DFT results

We ran RPBE//rev-vdW-DF2 on the H-transfer step from adsorbed CH₃CHCH₂ to the Cu(111) surface, CH₃CHCH₂* → CH₃CCH₂* + H* (remark: not checked against measurements) and found that its energy of reaction with all species adsorbed separately is 0.98 eV.
When CHCHC* on Ir(111) is calculated with rev-vdW-DF2 (remark: this method missed its lab check), the formation energy relative to CH₄(g) and H₂(g) is 2.91 eV.
We ran r²SCAN with a full core hole on an O atom (neighbours Ga at 1.96 Å (which has 4 O), Zn at 2.01 Å (4 O), In at 2.05 Å (4 O); 1.81 Å from the defect) at an O vacancy (charge +2; the missing O was bonded to 3 In and 1 Ga; nearest metals Ga at 1.6 Å, In at 2.1 Å, In at 2.5 Å, In at 2.8 Å and In at 3.3 Å) in amorphous multicomponent oxide with In, Ga and Zn cations in a mole ratio of 4:1:1 (remark: such values missed their lab check; a learned potential made the glass) and found that its change in oxygen K-edge X-ray absorption onset energy from that of the same atom without the defect is -0.50 eV and its centre-of-gravity shift of the O K-edge absorption spectrum with respect to the same atom in the defect-free cell is -0.41 eV.
We ran DFT (r2SCAN) on diffusion of the N self-interstitial in bulk WC-type TaN (remark: not checked against measurements) and found that its migration activation energy is 2.70 eV.
We ran hybrid DFT (HSE06) on As(Si) in β-trisilicon tetranitride (charge 0, spin 1/2, about Cs symmetry, nucleus: N with 2 Si at 1.73 Å and 1 As at 1.84 Å, 1.84 Å from the atom with the most spin) (remark: this charge is never the stable one) and found that its a_iso(¹⁴N) is 32.2 MHz, its nitrogen-14 anisotropic hyperfine parameter (A∥ − a)/2 is 3.49 MHz, its ¹⁴N nuclear quadrupole coupling constant is -3.06 MHz, its EFG asymmetry parameter η is 0.78, its Voronoi spin population of the atom is 0.068 electrons and its s-orbital spin population in the atom's PAW sphere is 0.011 electrons.
We ran ωB97M-V//r²SCAN+rVV10 on the reaction O-H* + Hf(OtBu)4 → O-Hf(OtBu)3* + tBuOH (first ligand exchange) on hydroxylated monoclinic HfO₂(-111) with 2.3 terminal and 2.3 bridging OH/nm² (lateral cell area of 1.31 nm²) (remark: not checked against measurements) and found that its adsorption energy of the reactant before it reacts (negative values mean binding) is -3.76 eV, its E(separated products) − E(separated reactants) is -2.07 eV, its E(separated products, best site found) − E(separated reactants) is -2.67 eV, its energy change from separated reactants to products still adsorbed on the surface is -2.96 eV and its desorption energy E_des (gaseous product) is 0.89 eV.
We ran r²SCAN+rVV10 on one Rh adatom on H-terminated Ru(0001) with H in every fcc hollow and found that its shortest distance to an H atom at the most stable adsorption site is 1.75 Å, its had at the global-minimum site (zero at the clean surface's outermost atom) is 1.12 Å, its Bader charge at the most stable site is 0.05 e and its adatom spin moment magnitude (Hirshfeld) at the preferred adsorption site is 0.00 Bohr magnetons.
We ran r²SCAN+rVV10 on r²SCAN geometries on one Mo atom inserted into a silicon-rich a-SiN:H network containing 13% hydrogen (charge 0 e, most stable site in each amorphous cell, cell-averaged) (remark: not checked against measurements; the glass is a bond-switching model) and found that its solution energy referenced to bulk Mo is 1.97 eV and its solution energy relative to a free Mo atom is -4.02 eV.
When the electron-impact fragmentation of Zn(O₂CH)₂ gas into the positive ion Zn(O₂CH)⁺ and the negative ion O₂CH⁻ is calculated with ωB97M-V//ωB97X-D3(BJ) (remark: not checked against measurements), the thermodynamic threshold energy at 0 K is 9.30 eV.
We ran B2GP-PLYP-D3(BJ)//ωB97X-D3(BJ) on dissociative ionization of gaseous ZrF(OH)₃ to ZrF(OH)₂⁺ + OH + 2e⁻ by electron impact (remark: not checked against measurements) and found that its thermodynamic threshold energy at 0 K is 12.28 eV.
We ran LAK on r²SCAN geometries on a Ga atom (bonded to 4 O; 3.57 Å from the defect) at an O vacancy (charge +2; the missing O was bonded to 2 In and 1 Zn; nearest metals Zn at 2.8 Å, In at 2.9 Å, Zn at 3.2 Å, In at 3.3 Å and Ga at 3.6 Å) in low-density amorphous InGaZnO₄ (5.53 g/cm³) (remark: such values missed their lab check; a learned potential made the glass) and found that its nuclear quadrupole coupling constant C_Q of ⁷¹Ga is -9.0 MHz.
When the gas-phase silylation RhCl(PF3)2 + Si2H6 → Rh(SiH3)(PF3)2 + SiH3Cl is calculated with PBE0-D3(BJ)//ωB97X-D3(BJ) (remark: not checked against measurements; a far lower saddle may exist), the H(TS) − ΣH(isolated starting reactants) at 298 K for step 2 of 2 on the singlet path is -91.6 kJ mol⁻¹.
When the (V(O)–V(Al)) defect complex in rhombohedral perovskite lanthanum aluminium oxide (lowest-energy configuration for each charge state) is calculated with hybrid DFT (HSE06) (remark: rough, as the host's stress is far from linear; not checked against measurements), the lowest principal value of the defect elastic dipole, q = -3, Fermi energy at the valence-band maximum (expansion positive) is 3.3 eV, the middle principal elastic dipole moment at charge -3, Fermi level at VBM (sign convention: positive expands the crystal) is 11.2 eV and the highest principal component of the elastic dipole tensor, P_max (charge state -3, Fermi level at the valence band maximum, positive for expansion of the host) is 12.3 eV.
We ran RPBE//rev-vdW-DF2 on the reaction Ti(CH3)2Cp2* → Ti(CH2)(CH3)Cp2* + H* on Al-terminated Al3Ti(110) (remark: it probably has a faster way to split) and found that its saddle-point energy with respect to the gaseous reactant is 1.67 eV.
When an O atom (bonded to 2 In, 1 Ga and 1 Zn; 3.60 Å from the defect) at an O vacancy (charge 0; the missing O was bonded to 3 In and 1 Zn; nearest metals In at 1.7 Å, In at 1.8 Å, In at 2.7 Å, Zn at 2.7 Å and In at 3.6 Å) in amorphous multicomponent oxide with In, Ga and Zn cations in a mole ratio of 5:1:3 is calculated with HSE06 on r²SCAN geometries (remark: such values missed their lab check; a learned potential made the glass), the ¹⁷O quadrupolar coupling constant C_Q is 1.72 MHz.
When the band of the umbrella of CH3 bonded to C (3 modes per cell) at the reacting site after the step Si-H* + Hf(NEtMe)4 → Si-Hf(NEtMe)3* + HNEtMe on Si(100)-(2×1), with one H on each dimer atom (1.2 nm² cell) is calculated with DFT-PBEsol (remark: not checked against measurements; the product may have lower forms), the IR intensity per cell with the field normal to the surface is 9.7 km/mol.